Ga6RhSr (space group P4/mmm) was studied in DFT (PBEsol), where its electrical resistivity at 300 K equals 20.2 μΩ·cm.

MgCa4Te5 (space group Immm) was studied in PBEsol+D3 (remark: doubtful: it includes the strain energy of another functional's geometry), where its enthalpy of formation equals -1.48 eV atom⁻¹.

Within PET-MAD-S 1.6 (machine-learned potential), AlMo (space group Cmcm) (remark: without LO-TO splitting) is found to have a highest Γ-point phonon frequency of 412 cm-1.

ordered Ga0.5Al0.5N (space group P3m1) (+1.2% biaxial strain in the (10-10) plane) was studied in BEEF-vdW, where its theoretical bandgap energy equals 2.54 eV.